{"formula": "methylated amorphous SiO2 (a model of SiOCH), with 2.8 Si-CH3 and 1.4 OH per nm²", "case": "reaction O-H* + Si2H6 → O-SiH2(SiH3)* + H2, 1.45 nm² cell, gas at 10 Pa", "xc": "transition-state theory on rev-vdW-DF2//r2SCAN+rVV10", "remark": "this method missed its lab check on sticking probabilities; one patch of a glass that a learned potential made; the slab may have a lower form", "Arrhenius activation energy of the reaction from the adsorbed state (250 °C) [eV]": 1.49, "log10 of the rate constant of the reaction from the adsorbed state in s⁻¹ (250 °C)": -2.9, "log10 of the reverse rate constant in s⁻¹ (250 °C)": -11.1, "log10 of the reaction probability per collision (250 °C)": -15.2}
{"formula": "bare Cu(111)", "case": "reaction CoCp2 → C10H9Co* + H* (by C-H scission; CoCp2 = bis(cyclopentadienyl)cobalt) at a full inhibitor layer of acetylacetone (enol) (bound by Hacac → C5H7O2* + ½ H2; 2.7 per nm²), 1.48 nm² cell, gas at 10 Pa", "xc": "transition-state theory on rev-vdW-DF2//r2SCAN+rVV10", "remark": "not checked against measurements; the inhibitors move aside, over an unknown barrier; with estimated vibrations", "Arrhenius activation energy of the reaction from the adsorbed state (250 °C) [eV]": 1.54, "log10 of the rate constant of the reaction from the adsorbed state in s⁻¹ (250 °C)": -3.6, "log10 of the reverse rate constant in s⁻¹ (250 °C)": 4.2, "log10 of the reaction probability per collision (250 °C)": -14.8}
{"formula": "a-Si3N4 surface bearing 4.3 NH2 groups and 4.3 NH groups per nm²", "case": "reaction [C11H19O2]* + RuO4 → [C11H19O2]O2RuO2* at a full inhibitor layer of 2,2,6,6-tetramethyl-3,5-heptanedione (enol) (bound by Hthd + NH2* → C11H19O2* + NH3; 1.7 per nm²), at a gas pressure of 10 Pa, in a 1.16 nm² simulation cell", "xc": "transition-state theory on r2SCAN+rVV10", "remark": "not checked against measurements; its edge-sharing tetrahedra may be unusually reactive; its electronic state is in doubt; one patch of a glass that a learned potential made; the slab has a lower form; with estimated vibrations", "Arrhenius activation energy of the reaction from the adsorbed state (250 °C) [eV]": 0.97, "log10 of the prefactor of the reaction from the adsorbed state in s⁻¹ (250 °C)": 11.1, "log10 of the rate constant of the reaction from the adsorbed state in s⁻¹ (250 °C)": 1.8, "log10 of the forward rate per site in s⁻¹, ignoring the reverse reaction (250 °C)": -5.2}
{"formula": "non-crystalline Ta2O5 with 4.7 surface OH groups per square nanometer", "case": "reaction [C4H9O3P]H* + Hf(NMe2)4 → [C4H9O3P]Hf(NMe2)3* + HNMe2 (Hf(NMe2)4 = tetrakis(dimethylamido)hafnium) at a full inhibitor layer of butylphosphonic acid (bound by BuPO3H2 + OH* → PC4H10O3* + H2O; 4.7 per nm²), at a gas pressure of 10 Pa, in a 1.27 nm² simulation cell", "xc": "transition-state theory on HSE06-D3(BJ)//r2SCAN+rVV10", "remark": "not checked against measurements; an unconfirmed saddle; one patch of a glass that a learned potential made; the slab has a lower form; with estimated vibrations", "Arrhenius activation energy of the reaction from the adsorbed state (250 °C) [eV]": 1.14, "log10 of the rate constant of the reaction from the adsorbed state in s⁻¹ (250 °C)": -0.1, "log10 of the reaction probability per collision (250 °C)": -14.4}
{"formula": "W(110) (clean surface)", "case": "reaction Si2Cl6 → Si(SiCl3)Cl2* + Cl* at a full inhibitor layer of (dimethylamino)trimethylsilane (bound by SiMe3(NMe2) → SiC5H14N* + ½ H2; 2.0 per nm²), at a gas pressure of 10 Pa, in a 1.48 nm² simulation cell", "xc": "transition-state theory on optB88-vdW//r2SCAN+rVV10", "remark": "not checked against measurements; from a constrained structure, not a true saddle; the inhibitors move aside, over an unknown barrier; the top may be a constrained point on the way into the layer; with estimated vibrations", "Arrhenius activation energy of the reaction from the adsorbed state (400 °C) [eV]": 1.05, "log10 of the rate constant of the reaction from the adsorbed state in s⁻¹ (400 °C)": 4.4, "log10 of the reaction probability per collision (400 °C)": -8.5}
{"formula": "Ru(0001) (clean surface)", "case": "reaction RuO4 → RuO3* + O* at a full inhibitor layer of 3-hexyne (bound by hexyne → C6H9* + ½ H2; 3.2 per nm²), less one molecule per cell,, at a gas pressure of 10 Pa, in a 1.57 nm² simulation cell", "xc": "transition-state theory on r2SCAN+rVV10", "remark": "not checked against measurements; from a constrained structure, not a true saddle; with estimated vibrations", "Arrhenius activation energy of the reaction from the adsorbed state (250 °C) [eV]": 0.17, "log10 of the prefactor of the reaction from the adsorbed state in s⁻¹ (250 °C)": 13.2, "log10 of the rate constant of the reaction from the adsorbed state in s⁻¹ (250 °C)": 11.6, "log10 of the reaction probability per collision (250 °C)": 0.0}
{"formula": "bare a-HfO2", "case": "reaction [C4H9S]* + MoO2Cl2 → Cl* + [C4H9S]MoO2Cl at a full inhibitor layer of butanethiol (bound by BuSH → C4H9S* + H*; 0.8 per nm²), at a gas pressure of 10 Pa, in a 1.19 nm² simulation cell", "xc": "transition-state theory on optB88-vdW//r2SCAN+rVV10", "remark": "not checked against measurements; an unconfirmed saddle; one patch of a glass that a learned potential made; with estimated vibrations", "Arrhenius activation energy of the reaction from the adsorbed state (400 °C) [eV]": 1.29, "log10 of the rate constant of the reaction from the adsorbed state in s⁻¹ (400 °C)": 3.6, "log10 of the reaction probability per collision (400 °C)": 0.0}
{"formula": "bare Mo(110)", "case": "reaction MoO2Br2 → MoO2Br* + Br* at a full inhibitor layer of bis(dimethylamino)dimethylsilane (bound by SiMe2(NMe2)2 → SiC6H17N2* + ½ H2; 2.0 per nm²), less one molecule per cell,, 1.54 nm² cell, gas at 10 Pa", "xc": "transition-state theory on rev-vdW-DF2//r2SCAN+rVV10", "remark": "not checked against measurements; an unconfirmed saddle; with estimated vibrations", "Arrhenius activation energy of the reaction from the adsorbed state (400 °C) [eV]": 0.45, "log10 of the rate constant of the reaction from the adsorbed state in s⁻¹ (400 °C)": 9.8, "log10 of the forward rate per site in s⁻¹, ignoring the reverse reaction (400 °C)": 4.1}